DFT results

Q: What does r2SCAN meta-GGA give for HoRh2Si2 (I4/mmm)?
A: The formation energy per atom is -1.20 eV/atom.

Task: estimate the r2SCAN meta-GGA result for hexagonal AlPtHf (P-62c, No. 190).
Answer: average volume of hafnium atoms by Bader partitioning 13.6 Å^3, average volume of platinum atoms by Bader partitioning 30.4 Å^3 and average volume of aluminum atoms by Bader partitioning 8.1 Å^3

Task: estimate the r2SCAN meta-GGA result for GdNpO5 (C2/c).
Answer: c-axis hole effective mass 1.0 m_0, m*h,b 1.1 m_0 and hole effective mass perpendicular to the bc plane 16 m_0

Q: What does r2SCAN meta-GGA give for orthorhombic AgPt4 (Immm, No. 71)?
A: The Re(ε) at 633 nm is -20 and the imaginary part of the dielectric function at 633 nm is 23.

Q: What does r2SCAN meta-GGA give for ScNiGaN (P4/nmm)?
A: The bare plasma frequency ωpl is 4.02 eV, the rms Fermi velocity ⟨v_F²⟩^(1/2) is 4.75 ×10⁵ m/s, the ρ0λ product is 15.1 ×10⁻¹⁶ Ω m², the lowest free-carrier plasma energy is 3.60 eV, the maximum plasma frequency is 4.21 eV and the ρλ product along the best axis is 13.2 ×10⁻¹⁶ Ω m².

Q: What does r2SCAN meta-GGA give for cubic MoZr2 (Fd-3m, No. 227)?
A: The formation energy per atom is 0.02 eV/atom.

Task: estimate the r²SCAN+rVV10 result for Y(OH)2I (P21/m).
Answer: hole DOS mass mdh 1.2 m_0, effective density of states at the valence band edge at 300 K 3.5e+19 cm⁻³ and energy separation ΔE to the next valence band 0.25 eV

Task: estimate the r²SCAN+rVV10 result for monoclinic PaTl2NaSe4 (P2/m, No. 10).
Answer: formation energy per atom -1.14 eV/atom

Task: estimate the r²SCAN+U result for monoclinic V3Rb2F8 (C2/m, No. 12).
Answer: nearest-neighbour bond length d(V–F) 2.07 angstrom and nearest-neighbour bond length d(Rb–F) 2.68 angstrom

Q: What does r2SCAN meta-GGA give for orthorhombic GaAgCa (Pnma, No. 62)?
A: The D(EF) is 0.44 per eV per atom.

Q: What does r²SCAN+U give for orthorhombic IrGa2CoO8 (Cmmm, No. 65)?
A: The electric field gradient Vzz at Co is 10.5 ×10²¹ V/m², the EFG asymmetry parameter η at the Co site is 0.99, the abs(CQ) for Co is 107 MHz, the highest NQR transition frequency for Co is 20.5 MHz, the electric field gradient Vzz at Ga is 3.69 ×10²¹ V/m² and the EFG asymmetry parameter η at the Ga site is 0.59.

Task: estimate the r²SCAN+SOC result for rhombohedral VTiF6 (R-3, No. 148).
Answer: m_orb(Ti) for M ∥ c -0.006 μB, m_orb(V) for M ∥ c -0.030 μB, Ti orbital magnetic moment (spin quantization axis along a) -0.007 μB and V orbital magnetic moment (spin quantization axis along a) -0.031 μB

Task: estimate the r2SCAN meta-GGA result for orthorhombic Ni3MoTi4 (Pmmm, No. 47).
Answer: Ti 3d partial density of states at the Fermi level per eV per Ti atom 1.05, Mo 4d partial density of states at the Fermi level per eV per Mo atom 0.30 and Ni 3d partial density of states at the Fermi level per eV per Ni atom 0.65

Q: What does r²SCAN+rVV10 give for La7Bi3N2 (I4/mmm)?
A: The ρλ along the worst axis is 96.3 ×10⁻¹⁶ Ω m².

Q: What does r2SCAN meta-GGA give for orthorhombic Au4Pt3La2 (Fmmm, No. 69)?
A: The average volume of lanthanum atoms by Bader partitioning is 19.4 Å^3, the average volume of platinum atoms by Bader partitioning is 19.0 Å^3 and the average volume of gold atoms by Bader partitioning is 21.2 Å^3.

Task: estimate the r2SCAN meta-GGA result for cubic ZnRu2Ta (Fm-3m, No. 225).
Answer: Ta 5d partial density of states at the Fermi level per eV per Ta atom 0.44, Ru 4d partial density of states at the Fermi level per eV per Ru atom 1.11 and Zn 3d partial density of states at the Fermi level per eV per Zn atom 0.034